Computed values

At the PET-OMAD-S (machine-learned potential) level, a PtPdZn$_2$(001) slab (space group Cmcm) (6.1 Å thin film) shows a γ$_{surf}$ of 1.6 J m⁻². According to SevenNet-0+D3(BJ) (machine-learned potential), an ordered Hf$_{0.5}$Zr$_{0.5}$O$_2$(010) slab (space group P2$_1$/c) (7.3 Å thin film) has a γ$_{surf}$ of 1.5 J m⁻². According to PET-MAD-S 1.6 (machine-learned potential), a La$_2$Au$_2$SnAs(11$\bar{2}$0) slab (space group P$\bar{6}$m2) (4.7 Å thin film) has a γ$_{surf}$ of 0.9 J m⁻². According to PBEsol, the (001) surface of Ta2NbGe6 (space group C222) (20.2 Å film) has a γ$_{surf}$ of 2.1 J m⁻². In the lab, Au (fcc, Fm-3m) shows a mean surface energy of 1.4 J/m². At the PET-OMat-S (machine-learned potential) level, the (111) surface of Au (space group Im-3m) (3.7 Å film) shows a γ$_{surf}$ of 1.0 J m⁻². At the PBE level, a layered perovskite Sr$_2$VO$_4$(001) slab (6.3 Å thin film) (remark: doubtful: it includes the strain energy of another functional's geometry) shows a γ$_{surf}$ of 0.6 J m⁻². According to PET-MAD-S 1.6 (machine-learned potential), the (11-20) surface of InGa3Sb4 (space group R3m) (11.2 Å film) has a γ$_{surf}$ of 0.5 J m⁻². At the SevenNet-l3i5 (machine-learned potential) level, a zinc-blende AlSb(110) slab (8.8 Å thin film) shows a γ$_{surf}$ of 0.5 J m⁻². At the PW91 level, an IrInBi(110) slab (space group F$\bar{4}$3m) (11.4 Å thin film) (remark: doubtful: it includes the strain energy of another functional's geometry) shows a γ$_{surf}$ of 0.7 J m⁻². At the PBE level, an α-MoSi$_2$(001) slab (space group I4/mmm) (3.9 Å thin film) shows a γ$_{surf}$ of 2.3 J m⁻². According to PBE+D3, a rutile SnO$_2$(100) slab (4.8 Å thin film) has a γ$_{surf}$ of 1.3 J m⁻². According to MEAM (force field), a NiFe(11$\bar{2}$0) slab (space group P$\bar{6}$m2) (4.9 Å thin film) has a γ$_{surf}$ of 2.1 J m⁻².